Within DFT (r2SCAN), an O atom (bonded to 2 In, 1 Ga and 1 Zn; 2.98 Å from the defect) at an O vacancy holding two H (charge 0; as two H on metals; the missing O was bonded to 2 In and 2 Zn; nearest metals In at 2.0 Å, Zn at 2.2 Å, In at 2.3 Å, Zn at 2.5 Å and Zn at 3.5 Å) in amorphous InGaZnO4 of low density (5.53 g/cm³) (remark: such values missed their lab check; a learned potential made the glass) is found to have a ¹⁷O quadrupolar coupling constant C_Q of -2.47 MHz and an asymmetry parameter η of the electric field gradient tensor of 0.54.